Formula & System & Method & Remark & Result \\
\hline
a-SiN$_{1.333}$ & Br$_{N}$ defect, mean over sites & hybrid DFT (HSE06) & this method failed its lab check in oxides; a learned potential made the glass; only 1 of 6 sites gave a value & effective correlation energy U (charge +1) -1.78 eV \\
amorphous Hf2Si2O5N2 & Os on Hf's site, mean over sites & hybrid DFT (HSE06) & this method failed its lab check in oxides; a learned potential made the glass & effective correlation energy U (charge +1) 0.75 eV; effective correlation energy U (charge 0) 0.62 eV; effective correlation energy U (charge -1) 0.56 eV \\